Task: estimate the r2SCAN meta-GGA result for H trapped at a vacancy of N in TaN [P-62m] (H next to 5 Ta and 2 N).
Answer: shortest H-Ta distance 1.94 Å, shortest H-N distance 2.49 Å and distance of H from the nearest ideal N site (a vacated one) 0.36 Å

Q: What does r2SCAN meta-GGA give for interstitial H in tantalum hemicarbide [P-3m1] (additional low-energy H_i geometry, neighbours Ta ×6 and C ×2, nearest pristine-lattice Ta site at 2.17 Å)?
A: The shortest H-Ta distance is 2.19 Å and the shortest H-C distance is 2.50 Å.